Calculations on dissociation of adsorbed cyclo[C(CH₂O)CHCHCHCH] into cyclo[C(CH₂)CHCHCHCH]* and O* on Ir(100) with rev-vdW-DF2 (remark: the barrier may be too low, as DFT didn't follow the whole path) yield a O-C distance in the transition state (breaking bond) of 2.19 Å, a magnitude of the transition state's imaginary frequency (rigid slab) of 165 cm-1, a net Bader charge on the adsorbate in the transition state of -0.77 e and a zero-point correction to the forward barrier of -0.07 eV.